Calculated properties

[r2SCAN+rVV10] hydroxylated (101) face of α-cristobalite SiO2 with 4.9 OH nm⁻² present as single silanols, band of the antisymmetric deformation of CH3 bonded to Si (6 modes per cell) at the reacting site before the step O-SiMe3* + HfCl4 → O-HfCl3* + SiMe3Cl (earlier: SiMe3(NMe2) binds at O-H and loses NMe2 as HNMe2), cell area 1.6 nm² (remark: not checked against measurements): IR intensity per cell with the field normal to the surface = 9.4 km/mol
[PBEsol + non-self-consistent spin-orbit coupling on rescaled r2SCAN geometries] Mo3Si (molybdenum silicide) (Pm-3n, No. 223), unsupported 1.12-nm-thick nanosheet with (110) faces, made, 13-layer slab, Si-terminated on both sides: electronic density of states at the Fermi energy, N(EF) = 0.496 states/(eV atom)
[r2SCAN on r2SCAN+rVV10 geometries] hydroxylated monoclinic HfO2(001), with 7.6 bridging OH per nm², N atom (in C11H24HfN3; bonded to H, 2 C and Hf; donating an H bond to O) of reacted HfCp(NMe2)3 (turned into C11H24HfN3 (with H from the slab, on Hf and O)), coverage 0.95 per nm² (remark: other products may be lower): ground-state Bader charge of N = -1.26 e, Bader charge on N in the core-hole state, including the charge of the hole = -1.23 e, ΔN_Bader of the adsorbate (core-hole state minus ground state, overestimates charge transfer) = 0.14
[RPBE ΔSCF on r2SCAN+rVV10 geometries] bare, unpassivated NiSi(010) (space group No. 62, Pnma setting, b shortest), surface Si atom (bonded to 4 Ni and Si, and to F of the adsorbate; 0.1 Å above the adsorbate-free surface's top heavy atom; one of 2 alike) beside reacted TaF5 (split into F4Ta (on Si) and F (on Si)), coverage = 0.89/nm2 (remark: its lab check passed, but had no case like this; the thin slab distorts; the surface is metastable, as it has a lower form; other products may be lower): binding energy of the Si 2p3/2 photoemission line (zero at the Fermi level, calibrated using one measured line) = 100.13 eV, XPS chemical shift of Si 2p3/2 from the substrate component = 0.45 eV
[r2SCAN-D4//ωB97X-D3(BJ)] the gas-phase dissociative ionization e⁻ + SeMe(NEt2) → SeMe⁺ + NEt2 + 2 e⁻ (remark: not checked against measurements): 0 K thermochemical limit for the reaction = 10.59 eV
[LAK on r2SCAN geometries] gallium zinc oxide (amorphous, 1 Ga per 1 Zn), Ga atom (neighbours O at 1.86, 1.89, 1.91, 1.91 and 2.28 Å; nearest metal Zn at 2.99 Å; 2.0 Å from the defect) at an O vacancy (charge +2; the missing O was bonded to 2 Ga and 1 Zn; nearest metals Zn at 1.8 Å, Ga at 2.0 Å, Ga at 2.4 Å, Ga at 3.0 Å and Zn at 3.2 Å) (remark: such values missed their lab check; a learned potential made the glass): ⁷¹Ga quadrupole coupling C_Q (eQV_zz/h) = -21.0 MHz, quadrupolar asymmetry parameter ηQ = 0.31
[harmonic transition-state theory on rev-vdW-DF2] the reaction CH3* → CH2* + H* on Al-terminated Ni2Al3(10-11) (remark: this method missed its lab check on barriers): 200 °C forward rate constant, log10(k/s⁻¹) = -1.7, 300 °C forward rate constant, log10(k/s⁻¹) = 0.7, 400 °C forward rate constant, log10(k/s⁻¹) = 2.4, log10 of the site-normalized backward rate constant in s⁻¹ at unit coverages, 300 °C = 0.4
[LAK on r2SCAN geometries] amorphous phase of In-Ga-Zn-O with 1:1:4 cation stoichiometry, O atom (bonded to 1 In, 2 Ga and 1 Zn; 2.59 Å from the defect) at interstitial H (charge -1; as H on metal; nearest metals Zn at 1.6 Å, Ga at 2.2 Å, Ga at 2.6 Å, Ga at 3.0 Å and Zn at 3.1 Å) (remark: such values missed their lab check; a learned potential made the glass; usually not the lowest form at this charge; includes a lasting rearrangement of the glass; the sign means little, as η is near 1): ¹⁷O quadrupolar coupling constant C_Q = 2.03 MHz
[RPBE ΔSCF on r2SCAN+rVV10 geometries] 0.5 ML O(3-fold hollow)/Mo(110)-(2×1), C atom (bonded to O and Ru, and to 3 Mo of the surface; one of 2 alike) of intact adsorbed tricarbonyl(1,3-cyclohexadiene)ruthenium, coverage = 0.89/nm2 (remark: its lab check passed, but had no case like this; a bond of the surface opens): binding energy of the C 1s photoemission line (zero at the Fermi level, calibrated using one measured line) = 284.71 eV
[r2SCAN] zinc-blende GaP (F-43m), As on Ga's site, charge +2, atom: P with 1 As at 2.35 Å and 3 Ga at 2.42 Å, 2.4 Å from the defect (remark: metastable, as the same atoms form a lower defect): ground-state Bader charge of P = -0.56 e, Bader charge difference Δq of P (defective minus pristine crystal) = 0.24 e
[HSE06 ΔSCF on r2SCAN geometries] amorphous phase of In-Ga-Zn-O with 2:3:1 cation stoichiometry, O atom (of a hydroxyl; neighbours Zn at 1.94 Å (which has 5 O), In at 2.05 Å (6 O), In at 2.52 Å (6 O); H at 1.004 Å; 1.0 Å from the defect) at interstitial H (charge -1; as a hydroxyl; nearest metals Ga at 2.3 Å, Zn at 2.5 Å, In at 2.6 Å, Ga at 3.1 Å and In at 3.1 Å) (remark: a learned potential made the glass; metals trap two of the electrons, and in HSE06 such forms are almost never as stable as charge +1; includes a lasting rearrangement of the glass; without the cell's charged background, about 0.2 eV higher per unit of positive charge): XPS chemical shift ΔEb of the O 1s level relative to its mean in the defect-free film = 1.09 eV
[PBEsol on r2SCAN+rVV10 geometries] polar o-phase (Pca21) ZrO2 (101) film with 8 layers of metal ions and vacuum on both sides, polar along c, each face carrying 1 NH in place of 1 O per 37 Å² (remark: not checked against measurements; it may have no barrier to the lower form; sensitive to the arrangement of H; only metastable): difference in vacuum energy level, positively poled face minus negatively poled face = -1.49 eV
[TASK on r2SCAN geometries] MgZnO2 in space group Pmc2₁ doped to 2.6×10²¹ cm⁻³ with Hf on the Mg sublattice (12.5% of sites), ordered alloy, neutral dopant supercell, cell not relaxed after doping (undoped r2SCAN lattice), m site, no spin-orbit (remark: not checked against measurements; the host is distorted throughout the cell; one dopant per cell can't show mixed charge states): ratio of free-carrier concentration in the host bands to dopant concentration = 0.00
[r2SCAN+rVV10//rev-vdW-DF2] surface reaction Al(N(CH3)2)3(a) → Al(N(CH3)2)2(a) + N(CH3)2(a) on Al/Ni-terminated NiAl(110) with a preadsorbed CO density of 8.5 nm⁻², surface cell area 1.64 nm² (remark: the same calculation in rev-vdW-DF2 missed its lab check on clean surfaces' barriers; the surface itself rearranges): energy barrier for the surface reaction from the adsorbed initial state = 1.04 eV
[r2SCAN ΔSCF on r2SCAN+rVV10 geometries] bare GaAs(110), surface As atom (bonded to 3 Ga, and to Zr of the adsorbate; 0.2 Å below the adsorbate-free surface's top heavy atom; one of 2 alike) beside intact adsorbed ZrCl4, coverage 0.74 per nm² (remark: its lab check passed, but had no case like this): XPS chemical shift of As 3d5/2 from the substrate component = -0.11 eV, As 3d5/2 CLS in the initial-state approximation, relative to the substrate peak = -0.24 eV, final-state (screening) contribution to the As 3d5/2 binding energy shift from the substrate line = 0.13 eV
[r2SCAN+rVV10] Fe cluster with 5 atoms on Ta(110), most stable configuration found, no reaction with the surface (remark: this method missed its lab check): binding energy per atom relative to isolated adatoms (positive = bound) = 0.20 eV, dissociation energy for loss of one atom as an isolated adatom = 0.29 eV, E_form per atom (vs. bulk metal) = 0.32 eV, binding energy per atom relative to free atoms (positive = bound) = 4.56 eV, fragmentation energy into adsorbed clusters of 3 and 2 atoms = 0.35 eV